ZrTiN2O (Cc), -3% biaxial strain in the (001) plane, other dimensions held by PBE -> average nearest-neighbor distance 1.927 Å, smallest first-neighbour distance of oxygen 1.957 Å, distance from O to its farthest first-shell neighbor 2.197 Å
cubic double perovskite WMnSr2O6 by LDA -> magnetization M 0.10 Bohr magnetons per atom
L12 Pt3Ni, -3.6% biaxial strain in the (110) plane by MACE-MPA-0 (machine-learned potential) -> strain-induced change in total energy 37.77 meV atom⁻¹, average in-plane stress (tensile positive) -10.42 GPa
alpha-lithium aluminum oxide (R-3m), +1% biaxial strain in the (0001) plane by PBEsol -> strain-induced change in total energy 2.167 meV atom⁻¹, average in-plane stress (tensile positive) 4.745 GPa
NbTi3Si4 (Pmmm) by PBEsol -> average volume per atom 14.5 Å^3/atom
Ru2NiSi6 (I4/mmm) by PBEsol -> elastic tensor component C33 217.8 GPa, elastic tensor component C44 72.61 GPa
Ba2FeNbO6 (BFN) (P4/mmm), -1% biaxial strain in the (110) plane by PET-OMat-S (machine-learned potential) (remark: not the ground state) -> average volume per atom 13.8 Å^3/atom
Sn4PbS5 (I4/mmm) by PET-MAD-S 1.6 (machine-learned potential) -> minimum optical phonon frequency ω_min at the Γ point (imaginary modes negative) -99.76 cm-1
Ga3InPAs3 (Pm), -0.75% uniaxial strain along [010] by MACE-MPA-0+D3(BJ) (machine-learned potential) -> average volume per atom 23.5 Å^3/atom
SnHfGe2O8 (Cmm2), +2.25% biaxial strain in the (001) plane, other dimensions held by PBEsol -> minimum optical phonon frequency ω_min at the Γ point (imaginary modes negative) 102.0 cm-1, orientationally averaged electronic relative permittivity ε_r,∞ 4.780, isotropically averaged refractive index n(λ → ∞) 2.186
TmCr6Sn6 (Cmmm) by PBE -> lattice parameter a 5.673 Å, length of lattice vector b 9.386 Å, lattice constant c 9.119 Å
TaBiBr8 (P2/m) by r²SCAN+D3(BJ)-ATM -> minimum optical phonon frequency ω_min at the Γ point (imaginary modes negative) -25.36 cm-1